{"formula": "ordered BaSb0.75As0.25", "sg": "P1, No. 1", "xc": "r2SCAN meta-GGA", "ρ_calc [g/cm^3]": 5.296, "nearest-neighbor distance averaged over all atoms [Å]": 3.087, "a-axis lattice constant [Å]": 6.655, "lattice constant b [Å]": 7.139, "lattice parameter c [Å]": 7.159, "average Sb nearest-neighbor distance [Å]": 2.814}
{"formula": "MnCo3Al4", "sg": "P4/mmm, No. 123", "case": "neutral antisite Mn on the Co sublattice (site 1 of 2), 32-atom host supercell", "xc": "r2SCAN meta-GGA", "remark": "doubtful", "average outward breathing displacement of the defect's nearest neighbours [Å]": 0.070, "maximum displacement of a host atom from its unrelaxed position [Å]": 0.070}
{"formula": "SnSi5CGe5", "sg": "Cm", "case": "neutral Ge-on-Si antisite (site 5 of 5), 36-atom cell", "xc": "DFT (PBEsol)", "remark": "doubtful: it relaxed to a cell whose proportions differ from the given one's by over 8%", "electronic DOS in a window of about ±0.4 eV centered on the Fermi energy [states/eV per atom]": 0.105}
{"formula": "ordered Mg0.5Cd0.5O", "sg": "Pmmn, No. 59", "xc": "SevenNet-0+D3(BJ) (machine-learned potential)", "formation energy per atom [eV per atom]": -1.93}
{"formula": "Fe3In", "sg": "P63/mmc", "case": "(0001) surface, 8.4 Å film", "xc": "DFT (PBEsol)", "surface energy γ [J m-2]": 1.90}
{"formula": "hafnium mononitride", "case": "slab model of the (11-20) surface, thickness t ≈ 8 Å", "xc": "DFT (PBEsol)", "a-axis lattice constant [Å]": 5.461, "lattice constant b [Å]": 10.61, "nearest-neighbor distance averaged over all atoms [Å]": 2.134, "geometric thickness (center to center of the outermost atoms) [Å]": 6.179}
{"formula": "RhAg8", "sg": "I4/mmm, No. 139", "xc": "rVV10", "electronic DOS in a window of about ±0.2 eV centered on the Fermi energy [states/eV per atom]": 0.400}
{"formula": "Ba5Ta4O15", "sg": "P-3m1, No. 164", "case": "Na incorporated on the Ta sublattice (3-fold site), substituted fraction x = 1/4", "xc": "SOGGA", "total spin magnetic moment of the cell [μB]": 4.004, "maximum site-projected spin moment [μB]": 0.901}
{"formula": "In2SbBi", "sg": "I-42d", "case": "neutral In-on-Bi antisite, 32-atom cell, from the pure elements", "xc": "TPSS", "remark": "doubtful: it includes the strain energy of another functional's geometry", "formation energy E_f [eV]": 0.72}
{"formula": "Hf2Pt2Se5Te3", "sg": "Pm", "xc": "r2SCAN+D3(BJ)+SOC", "electronic DOS in a window of about ±0.4 eV centered on the Fermi energy [states/eV per atom]": 0.214}
{"formula": "L12 Ni3Sn", "case": "vanadium incorporated on the Sn sublattice, substituted fraction x = 1/8", "xc": "r2SCAN meta-GGA", "a-axis lattice constant [Å]": 3.667, "⟨d⟩ from the doped site to its 12 NNs [Å]": 2.512, "relative change in volume per atom [%]": -1.707}
{"formula": "4H hexagonal elemental silver", "case": "(11-20) surface, thickness t = 7.2 Å", "xc": "r2SCAN meta-GGA", "remark": "doubtful", "electronic DOS in a window of about ±0.2 eV centered on the Fermi energy [states/eV per atom]": 0.193}